Within r2SCAN, Pt2ZnGa2(100) [No. 127] (thickness t = 6.9 Å) is found to have a work function of 4.7 eV.

Within HSE12, aluminum substituting for silicon (Al_Si) (site 2 of 2) in CaSi3 [No. 139] (sublattice concentration 1/48) is found to have a density of states within about 0.4 eV of the Fermi level of 0.263 states/eV per atom.

Within r2SCAN+SOC, La2Pd6B [P-3m1] is found to have a density of states within about 0.4 eV of the Fermi level of 0.324 states/eV per atom.

Within r2SCAN, Ca3Au4Ge2(001) [No. 12] (thickness t = 15.9 Å) is found to have a mean distance to the nearest neighbour of 2.699 Å, a distance between the film's outermost nuclei of 13.53 Å and a shortest distance between two atoms of 2.454 Å.